Calculated properties

| formula | system | theory | remark | result |
|---|---|---|---|---|
| 2H-MoSe2 (P63/mmc) with Tc on 4.17% of the Mo sites (6.7×10²⁰ cm⁻³) | bulk layered crystal, periodic array of neutral dopants, at the undoped r2SCAN+rVV10 lattice, site symmetry mm2, no spin-orbit coupling | TASK on r2SCAN+rVV10 geometries | not checked against measurements; another form is close in energy, and other methods may prefer it | calculated majority-spin in-gap impurity band centroid above the valence band edge 0.75 eV; calculated offset from the valence band maximum to the bottom of the majority-spin in-gap dopant band 0.60 eV; calculated top of the majority-spin in-gap impurity band relative to the VBM 0.82 eV; occupied fraction of the impurity-derived majority-spin gap states 100 %; Tc character of the majority-spin in-gap impurity band 29 %; total projected weight on Tc's neighbors of the in-gap impurity states in the majority spin channel 14 % |
| bulk AlAs (F-43m) in which 1.56% of the aluminum sites are occupied by carbon (impurity density 3.4×10²⁰ cm⁻³) | periodic charge-neutral doping, pristine r2SCAN lattice constants, SOC not included | r²SCAN | not checked against measurements | calculated majority-spin in-gap impurity band centroid above the valence band edge 1.16 eV; calculated offset from the valence band maximum to the bottom of the majority-spin in-gap dopant band 0.84 eV; calculated top of the majority-spin in-gap impurity band relative to the VBM 1.24 eV; occupied fraction of the impurity-derived majority-spin gap states 83 %; C character of the majority-spin in-gap impurity band 23 %; total projected weight on C's neighbors of the in-gap impurity states in the majority spin channel 40 % |
| AlN:Ge (P63mc, [Ge] = 3.0×10²¹ cm⁻³, 6.25% of Al sites) | periodic charge-neutral doping, pristine r2SCAN lattice constants, SOC not included | TASK on r2SCAN geometries | not checked against measurements; its carriers are neither clearly free nor bound | calculated majority-spin in-gap impurity band centroid above the valence band edge 4.98 eV; calculated offset from the valence band maximum to the bottom of the majority-spin in-gap dopant band 3.99 eV; calculated top of the majority-spin in-gap impurity band relative to the VBM 5.53 eV; occupied fraction of the impurity-derived majority-spin gap states 80 %; Ge character of the majority-spin in-gap impurity band 38 %; total projected weight on Ge's neighbors of the in-gap impurity states in the majority spin channel 50 % |
| bulk ZnSe (F-43m) in which 3.12% of the selenium sites are occupied by antimony (impurity density 6.9×10²⁰ cm⁻³) | periodic doping, neutral charge state, lattice vectors held at pristine r2SCAN values, -43m symmetry at the dopant, SOC off | r²SCAN | not checked against measurements; another form is close in energy, and other methods may prefer it; its carriers are neither clearly free nor bound; the valence band edge is ill-defined | calculated majority-spin in-gap impurity band centroid above the valence band edge 0.18 eV; calculated offset from the valence band maximum to the bottom of the majority-spin in-gap dopant band 0.06 eV; calculated top of the majority-spin in-gap impurity band relative to the VBM 0.30 eV; occupied fraction of the impurity-derived majority-spin gap states 99 %; Sb character of the majority-spin in-gap impurity band 31 %; total projected weight on Sb's neighbors of the in-gap impurity states in the majority spin channel 14 % |